HSE06 gives Ti substituting for Cr (site 1 of 2) in Cr3Se4 (space group P-1) (1 in 12) an average DOS within approximately ±0.4 eV of the Fermi level of 0.047 states/eV per atom, a spin polarization near EF of -33.90 %, a net μ_spin per cell of 2 μB and a largest atomic spin magnetic moment of 3.459 μB.